| Formula | System | Theory | Remark | Mg 2p BE shift vs. pristine crystal [eV] |
|---|---|---|---|---|
| MgO | tin-on-magnesium substitution, charge +2, atom: Mg with 6 O at 2.04 to 2.16 Å, 3.1 Å from the defect | HSE06 ΔSCF on r2SCAN geometries | such values missed their lab check, which had only other elements; the frozen core may make Mg's shifts 10 to 20% too large | 0.88 |